Calculated properties

Formula & Symmetry & Functional & Isotropic shear modulus μ (Hill approximation) [GPa] & Young's modulus (Voigt–Reuss–Hill average) [GPa] & Elastic stiffness coefficient c$_{11}$ [GPa] & Elastic stiffness coefficient c$_{12}$ [GPa] & Elastic stiffness coefficient c$_{13}$ [GPa] & Elastic stiffness coefficient c$_{33}$ [GPa] \\
\hline
Ti2HfCN2 & I4/mmm & MACE-MPA-0 (machine-learned potential) & 181.4 & 444.8 & 512.1 & 170.3 & 122.3 & 578.1 \\